Simulation summary

ordered Ta₂Si₀.₇₅Ge₀.₂₅ (space group P422, tetragonal)
functional: MACE-MPA-0 (machine-learned potential)
cell volume per atom: 16.4 A^3/atom

W₃Ti (space group Immm, orthorhombic)
functional: PBEsol
cell volume per atom: 15.6 A^3/atom

BAl2N3 (space group Cc)
functional: r2SCAN+SOC
cell volume per atom: 8.8 A^3/atom

ordered CaHf₀.₅Zr₀.₅Sb₀.₅P₁.₅ (space group Pm, monoclinic)
functional: HSE06
cell volume per atom: 22.7 A^3/atom

Zn₂SnCdTe₄ (space group I-4, tetragonal)
functional: PBEsol
cell volume per atom: 33.1 A^3/atom

ordered Cs₁.₅Rb₀.₅AuP (space group Pm, monoclinic)
functional: HSE06
cell volume per atom: 34.9 A^3/atom

BiIn₂LaTeS₃ (space group Pm, monoclinic)
functional: r2SCAN+SOC
cell volume per atom: 30.2 A^3/atom

Nb₂CSb MAX phase
functional: LAK
cell volume per atom: 16.4 A^3/atom

InAl2N3 (space group P3m1)
functional: HSE06
cell volume per atom: 12.0 A^3/atom

ordered Mg₀.₂Zn₀.₈Se₀.₂Te₀.₈ (space group R3m, rhombohedral)
functional: r2SCAN
cell volume per atom: 28.3 A^3/atom

AlInSc₄N₆ (space group C2/m, monoclinic)
functional: PBEsol
cell volume per atom: 10.9 A^3/atom

In3AlN3P (space group P3m1)
functional: r2SCAN+SOC
cell volume per atom: 16.4 A^3/atom